Simulation summary

gaseous VF, name: vanadium monofluoride | ωB97M-V//ωB97X-D3(BJ) | weight of V-centered 4s orbitals in the relaxed anion's excess-electron orbital 79 % | portion of the geometry-optimised anion's extra-electron orbital falling outside the shells occupied in the free atoms 16 % | rms radius of the added electron's orbital at the anion equilibrium geometry 2.6 Å
gaseous VH, name: vanadium monohydride | ωB97M-V//ωB97X-D3(BJ) | weight of V-centered 4s orbitals in the relaxed anion's excess-electron orbital 59 % | weight of H-centered 1s orbitals in the relaxed anion's excess-electron orbital 11 % | portion of the geometry-optimised anion's extra-electron orbital falling outside the shells occupied in the free atoms 26 % | rms radius of the added electron's orbital at the anion equilibrium geometry 2.8 Å
gaseous VO(OH), name: hydroxooxovanadium | ωB97M-V//ωB97X-D3(BJ) | weight of V-centered 4s orbitals in the relaxed anion's excess-electron orbital 56 % | weight of V-centered 3d orbitals in the relaxed anion's excess-electron orbital 25 % | weight of O-centered 2p orbitals in the relaxed anion's excess-electron orbital 6 % | portion of the geometry-optimised anion's extra-electron orbital falling outside the shells occupied in the free atoms 12 % | rms radius of the added electron's orbital at the anion equilibrium geometry 2.0 Å
gaseous V(O)H, name: hydridooxovanadium | ωB97M-V//ωB97X-D3(BJ) | weight of V-centered 4s orbitals in the relaxed anion's excess-electron orbital 42 % | weight of V-centered 3d orbitals in the relaxed anion's excess-electron orbital 27 % | weight of O-centered 2p orbitals in the relaxed anion's excess-electron orbital 7 % | weight of H-centered 1s orbitals in the relaxed anion's excess-electron orbital 4 % | portion of the geometry-optimised anion's extra-electron orbital falling outside the shells occupied in the free atoms 19 % | rms radius of the added electron's orbital at the anion equilibrium geometry 1.9 Å
gaseous V(NEtMe), name: (ethylmethylamido)vanadium | ωB97M-V//ωB97X-D3(BJ) | weight of V-centered 4s orbitals in the relaxed anion's excess-electron orbital 75 % | portion of the geometry-optimised anion's extra-electron orbital falling outside the shells occupied in the free atoms 19 % | rms radius of the added electron's orbital at the anion equilibrium geometry 2.7 Å